DFT results

r2SCAN gives Ba2Ca4TiO8 (space group I4/mmm) a density of 4.106 g/cm³, a mean distance to the nearest neighbour of 2.272 Å, a lattice constant a of 6.994 Å, a lattice constant c of 10.10 Å and a mean distance from the Ca site to its 6 nearest neighbours of 2.515 Å.

BEEF-vdW predicts that YCuAl4Ge2 (space group R-3m, rhombohedral) has a volume of 19.2 Å³/atom.

GW (G₀W₀@r2SCAN) gives Cd3Pb5O8 (space group Cm, monoclinic) a calculated smallest direct gap of 2.734 eV.

PET-OMat-S (machine-learned potential) predicts that Sc4CdCu2Zn (space group R-3m) (+1.5% biaxial strain in the (0001) plane) has an energy relative to the unstrained cell of 3.973 meV/atom and a mean in-plane stress, positive in tension of 2.206 GPa.

HISS predicts that Cu9Cd2Ge (space group P4/mmm, tetragonal) has a density of states within about 0.4 eV of the Fermi level of 0.187 states/eV per atom.

PBEsol predicts that Mg6S2SeTe3 (space group P3m1) has a calculated band gap of 1.45 eV.

MACE-MPA-0 (machine-learned potential) predicts that Zr3Co3Zn2Hg (space group Amm2) (Amm2 order with 50% unlike pairs) has an energy relative to the Amm2 order with 33% unlike pairs of 2.150 meV/atom.

PBEsol gives SmPt2Zn2 (space group P4/mmm, tetragonal) ((110) plane strained biaxially by +1.6%, remaining dimensions unchanged) a mean distance to the nearest neighbour of 2.685 Å, a shortest distance from Pt to its first shell of neighbours of 2.563 Å and a longest distance from Pt to its first shell of neighbours of 2.645 Å.